PBEsol predicts that Ag3AsO3 (space group R3c) has a conduction-band effective mass of 1.15 m₀.
MACE-MPA-0 (machine-learned potential) predicts that ZrTaW2C4 (space group C2/m) has a volume per atom of 11.3 Å³ per atom.
LDA predicts that Ni2CoCuSn4 (space group P-3m1) (remark: doubtful: it includes the strain energy of another functional's geometry) has a formation energy per atom of -0.20 eV per atom.
PBEsol predicts that awaruite (Ni3Fe) has an elastic stiffness c12 of 179.0 GPa, an elastic stiffness c44 of 148.2 GPa, a largest atomic spin magnetic moment of 2.870 Bohr magnetons, a Poisson's ratio (Voigt–Reuss–Hill average) of 0.291, an isotropic aggregate V_P of 6.391 km s⁻¹ and a transverse elastic wave velocity in the polycrystal of 3.469 km s⁻¹. Experiment gives Ni3Fe (Pm-3m) a C12 of 148 GPa (298 K), a C44 of 124 GPa (298 K) and an ordered moment of 2.97 μB (Cu3Au type, for Fe, ordered, neutron diffraction).
TASK gives Mg2CuAlSe4 (space group I-4) (at 6 GPa) a calculated direct band gap of 3.196 eV.
MACE-MPA-0 (machine-learned potential) gives CoPdSi2 (space group P4mm) a formation energy per atom of -0.40 eV per atom.
r2SCAN predicts that BaMg2LaMn (space group P4/mmm) has a total magnetic moment per atom of 0.53 Bohr magnetons per atom.
SCAN predicts that CaN6 (space group Fddd) ((100) plane strained biaxially by -2.4%) has a calculated energy gap of 3.76 eV.
r2SCAN gives potassium pentachlorooxomolybdate(V) (space group I4mm) (uniaxial ε_[100] = -3%, ε_⊥ = 0) an average nearest-neighbor distance ⟨d_NN⟩ of 2.469 Å, a shortest Cl nearest-neighbour distance of 2.396 Å and a longest Cl–neighbour distance in the first coordination sphere of 2.522 Å.
optB88-vdW predicts that Mn6NiBi2 (space group P-62m) (-3% (10-10) biaxial strain, out-of-plane dimension fixed) has an average DOS within approximately ±0.2 eV of the Fermi level of 0.552 states/eV per atom and a largest atomic spin magnetic moment of 3.747 Bohr magnetons.
PBEsol gives anti-Ruddlesden–Popper Ca4Bi2O (under uniaxial strain of +1% in the [100] direction) a calculated energy gap of 0.69 eV.
AM05 predicts that RbCd2Zn2As3 (space group P-4m2) has a volume per atom of 24.4 Å³ per atom.
HSE06 predicts that PdCuSn4 (space group P4/mmm) (+1.5% uniaxial strain along [001], other dimensions held) has an average DOS within approximately ±0.2 eV of the Fermi level of 0.338 states/eV per atom, an E(ε) − E(0) of 1.940 meV per atom and an axial stress under uniaxial loading (tensile positive) of 1.853 GPa.
MACE-MPA-0 (machine-learned potential) gives ordered AlAs0.5Sb0.5 (space group Aem2) a G_VRH of 28.72 GPa, a polycrystalline Young's modulus (Hill) of 74.59 GPa, a Poisson's ratio (Voigt–Reuss–Hill average) of 0.298, a H_V (empirical estimate) of 4.337 GPa, an isotropic aggregate V_P of 5.026 km s⁻¹ and a transverse elastic wave velocity in the polycrystal of 2.694 km s⁻¹.
r2SCAN predicts that VTl2F4 (space group I4/mmm) ((110) plane strained biaxially by -1%) has a lattice parameter a of 4.140 Å, a lattice parameter c of 13.81 Å, a calculated density of 7.516 g cm⁻³, an average nearest-neighbor distance ⟨d_NN⟩ of 2.263 Å, a shortest V nearest-neighbour distance of 2.066 Å and a longest V–neighbour distance in the first coordination sphere of 2.070 Å.
GLLB-SC gives chalcopyrite copper aluminum selenide (space group I-42d) a directionally averaged hole effective mass (harmonic mean) of 0.497 m₀.